Calculated properties

Crystal; Space group; Case; Functional; Remark; Result
C₅Mo₂Nb₄; C2/m, #12; -; r2SCAN; -; bulk modulus B 244 GPa
CdMgO₁₂Ta₄; Cmmm, #65; -; HSE06; -; mean atomic volume 12 Å^3/atom
Mg₄Mo₃O₁₂Ti; Cm, #8; -; r2SCAN; -; mean atomic volume 11 Å^3/atom
CaCu₂La₂Zn₄; Cmmm, #65; -; PBEsol; -; E_f -0.2 eV/atom
Mg₅Pd₆Si; Cmmm, #65; (0 1 0) slab; r2SCAN; -; surface energy γ 1.1 J m⁻²
ScTe₄Zr; P2/m, #10; (1 0 0) slab; r2SCAN; -; workfunction 5.7 eV
Cu₂GeNi₂Zn₃; Pmmn, #59; (2 1 2) slab; RPBE; relaxed again to a volume 9% larger than its try's; adsorption energy of atomic hydrogen at the GGA-RPBE level -0.27 eV
S₈Ta₄Zn; P6₃/mmc, #194; -; r2SCAN; -; bulk modulus B 79 GPa
chalcopyrite InLiS₂; I4̄2d, #122; -; r2SCAN+rVV10; -; bulk modulus B 43 GPa
N₃O₂Zr₄; P3̄m1, #164; (0001) slab; r2SCAN; -; surface energy γ 0.0 J m⁻²
BiCu₂S₄Sb; Pmc2₁, #26; -; r2SCAN+D4; -; calculated electronic band gap 0.9 eV
AgRa₆S₅; Cmcm, #63; -; r2SCAN+rVV10; -; "modulus of rigidity (G) 19 GPa; Young's modulus 49 GPa"
As₃Na₂S₂Zr₃; I4/mmm, #139; -; r2SCAN+rVV10; -; mean atomic volume 21 Å^3/atom
PtSi₂; Fm3̄m, #225; (1 1 1) slab; PET-MAD, on structures that it relaxed and DFT didn't; on (111), O next to Si, H to Pt and Si; machine-learned force field (MLFF) energy of side-by-side H₂O dissociation products at MLFF-optimized geometries -0.75 eV
BaO₄Re; Cmcm, #63; -; r2SCAN; -; "theoretical density 7.31 g/cm³; E_hull (compound itself excluded from the hull) 49 meV atom⁻¹; atomisation energy per atom 5.81 eV/atom; N(EF) 0.29 per eV per atom"
InN₃Sc₄; P6₃/mmc, #194; -; r2SCAN; -; "modulus of rigidity (G) 105 GPa; Young's modulus 253 GPa"